DFT results

| Formula | Symmetry | Functional | Remark | Result |
|---|---|---|---|---|
| In2Rh2La | P4/nmm | DFT (r2SCAN) | - | spectral width of the indefinite-permittivity range 0.00 eV; mean interband ε″ (800–2500 nm) 40 |
| CuSe2Cl | P21/c | r2SCAN+rVV10 | - | electron band mass 0.94 mₑ |
| TaAgAl2 | P4/mmm | DFT (r2SCAN) | metallic, and in good metals electrons carry most of the heat | bulk modulus divided by modulus of rigidity 1.86; longitudinal acoustic velocity 5.33 km/s; shear wave velocity 2.98 km/s; mean sound velocity v_m 3.32 km/s; Debye temperature 392 K; minimum lattice contribution to the thermal conductivity 0.99 W/(m K) |
| Ag2BaSbSe4 | I222 | r2SCAN+rVV10 | - | resistivity × MFP, worst axis 300 ×10⁻¹⁶ Ω m² |
| YMgSi | P-62m | DFT (r2SCAN) | - | spontaneous magnetization 0.16 T; spin polarization of the density of states at the Fermi level 6 % |
| MgHBr | Pbca | r2SCAN+rVV10 | - | electron effective mass along a 0.44 mₑ; conduction-band effective mass along b 0.51 mₑ; electron effective mass along c 0.84 mₑ |
| Co2VNb | P4/mmm | DFT (r2SCAN) | - | second-order elastic constant C11 287 GPa; second-order elastic constant C12 142 GPa; second-order elastic constant C13 159 GPa; second-order elastic constant C33 300 GPa; second-order elastic constant C44 101 GPa; second-order elastic constant C66 97.7 GPa |
| Hf4RuZn3 | P4/mmm | DFT (r2SCAN) | - | Re ε_r at 633 nm wavelength 0.68; absorptive part ε_2 of the complex permittivity for 633 nm light 30 |
| W2AlCoO8 | P-1 | r2SCAN+U | - | W–O nearest-neighbor distance 1.79 Å; Al–O nearest-neighbor distance 1.82 Å; Co–O nearest-neighbor distance 1.97 Å |
| ZnAl2GeN4 | I-42m | DFT (r2SCAN) | - | VB1–VB2 splitting 0.00 eV |
| Ni5CuSe8 | F-43m | r2SCAN with spin–orbit coupling | - | Cu orbital magnetic moment (spin quantization axis along a) 0.002 μ_B |
| CoBaSiO4 | P63 | r2SCAN+U | - | energy offset ΔE to the next same-spin valence band 0.00 eV |
| CoHfB3 | Cmcm | DFT (r2SCAN) | - | bulk modulus B_0 268 GPa |
| PaLaCa2N4 | P2/m | hybrid DFT (HSE06) | - | computed E_gap 2.04 eV |
| ScBaTe2F | P4/mmm | r2SCAN+rVV10 | - | hole effective mass in the ab plane 0.52 mₑ; effective mass of holes in the c direction 0.20 mₑ |
| SrCa2Ga2Si2 | Immm | DFT (r2SCAN) | - | absorptive part of the interband relative permittivity at 3 eV 14; absorptive part of the interband relative permittivity at 5 eV 7.1 |
| CaBe2Ge2-type Ni2LaAs2 | - | DFT (r2SCAN) | - | DOS at the Fermi level 0.38 per eV per atom |
| Nb4C2AsS | P-6m2 | DFT (r2SCAN) | - | absorptive part of the interband relative permittivity at 3 eV 13; absorptive part of the interband relative permittivity at 5 eV 11 |
| Al8Sc3La | P3m1 | DFT (r2SCAN) | - | absorptive part of the interband relative permittivity at 0.5 eV 78; absorptive part of the interband relative permittivity at 0.75 eV 49; absorptive part of the interband relative permittivity at 1 eV 38; absorptive part of the interband relative permittivity at 1.25 eV 28; absorptive part of the interband relative permittivity at 1.5 eV 27; absorptive part of the interband relative permittivity at 2 eV 27 |
| PdNiCaP2 | I-4m2 | DFT (r2SCAN) | - | mean Bader charge on calcium atoms 1.40 e; mean Bader charge on nickel atoms 0.09 e; mean Bader charge on palladium atoms -0.33 e; mean Bader charge on phosphorus atoms -0.58 e |
| AlZn4Hf5 | P4/mmm | DFT (r2SCAN) | - | mean interband ε″ (800–2500 nm) 32 |
| AcPt2Si2 | P4/nmm | DFT (r2SCAN) | - | heat of formation -1.11 eV per atom |
| Rh5ScCa2Ge2 | P4/mbm | DFT (r2SCAN) | - | unsigned quadrupole coupling constant (QCC) of Sc 1.37 MHz; highest NQR transition frequency for Sc 0.294 MHz; V_zz at the Ge nucleus -1.72 ×10²¹ V/m²; Ge quadrupolar asymmetry parameter η_Q 0.08; unsigned quadrupole coupling constant (QCC) of Ge 8.14 MHz; highest NQR transition frequency for Ge 1.36 MHz |
| MoTeS | P63mc | r2SCAN+rVV10 shifted to the HSE06 gap | - | computed absorption onset relative to the band gap 0.85 eV; direct optical absorption onset E_onset at 10 μm⁻¹ 1.89 eV; α_dir(589 nm) 25 per μm; η_max of an ideal 0.5 μm thick solar cell (direct transitions only) 11.4 % |
| TiGaSr2O6 | Fm-3m | DFT (r2SCAN) | - | reflectance at a wavelength of 450 nm 11 %; reflectance at a wavelength of 550 nm 7 %; reflectance at a wavelength of 633 nm 5 %; reflectance at a wavelength of 650 nm 5 % |
| CaRh2P2 | P-3m1 | DFT (r2SCAN) | - | resistivity × MFP, worst axis 20.8 ×10⁻¹⁶ Ω m² |
| CuMg2Sc | Cmcm | DFT (r2SCAN) | - | shear modulus μ 28.5 GPa; modulus of elasticity 73.9 GPa; negative ratio of transverse to axial strain 0.29; crystallographic density D_x 3.32 g/cm^3; bulk modulus −V(∂P/∂V) 60.0 GPa; A^U 2.7 |
| LiScO2 | I41/amd | DFT (r2SCAN) | - | V_zz at the Li nucleus 0.22 ×10²¹ V/m²; Li quadrupolar asymmetry parameter η_Q 0.00; unsigned quadrupole coupling constant (QCC) of Li 0.209 MHz; highest NQR transition frequency for Li 0.104 MHz; V_zz at the Sc nucleus 0.46 ×10²¹ V/m²; Sc quadrupolar asymmetry parameter η_Q 0.00 |
| IrMnCaSi2 | I-4m2 | DFT (r2SCAN) | - | unscreened Drude ħω_p 3.69 eV; lowest plasmon energy 17.65 eV; α_s (opaque sample) 50 %; T_lum (film thickness 10 nm) 29 %; spectral width of the indefinite-permittivity range 0.00 eV; mean interband ε″ (800–2500 nm) 24 |
| AlPdRbF6 | Pnma | DFT (r2SCAN) | - | mean Rb Bader volume 27.4 Å^3; mean Pd Bader volume 14.6 Å^3; mean Al Bader volume 3.0 Å^3; mean F Bader volume 14.1 Å^3 |
| Au2AgPd5 | Pbam | DFT (r2SCAN) | - | Pd 4d partial density of states at the Fermi level per eV per Pd atom 0.92; Ag 4d partial density of states at the Fermi level per eV per Ag atom 0.088; Au 5d partial density of states at the Fermi level per eV per Au atom 0.13 |
| Al2GaScS6 | C2/c | DFT (r2SCAN) | - | second-order elastic constant C11 121 GPa; second-order elastic constant C12 38.1 GPa; second-order elastic constant C13 55.6 GPa; second-order elastic constant C22 114 GPa; second-order elastic constant C23 63.5 GPa; second-order elastic constant C33 138 GPa |